DFT results

Task: estimate the PBE+D3(BJ) result for Mo$_3$TaS$_6$Se$_2$ (space group P3m1, trigonal) (-4.5% equibiaxial strain in (0001), other strain components zero).
Answer: N(E) within ~0.4 eV of E$_F$ 0.200 states/eV per atom, energy difference ΔE with respect to the unstrained lattice 67.46 meV per atom and average in-plane stress (tensile positive) -14.24 GPa

Q: What does GGA-PBE give for Ba2LuNbO6 (space group P4/mmm) (at 6 GPa)?
A: The lattice parameter along the a axis is 4.176 Å, the c-axis lattice parameter is 8.320 Å, the ρ$_{calc}$ is 7.306 g/cm³, the average nearest-neighbor distance ⟨d$_{NN}$⟩ is 2.191 Å and the mean distance d$_{avg}$ of the 6 nearest atoms from the Lu site is 2.138 Å.

Q: What does PW91 give for Co$_2$In (space group P6$_3$/mmc, hexagonal) (P = 16 GPa)?
A: The net spin moment is 0.60 μB per atom.

Task: estimate the MACE-MPA-0 (machine-learned potential) result for Ta$_2$Nb$_2$Mo$_2$C$_3$ (space group C2/m, monoclinic) (-1.5% biaxial strain parallel to (001)).
Answer: energy difference ΔE with respect to the unstrained lattice 9.446 meV per atom and average in-plane stress (tensile positive) -7.630 GPa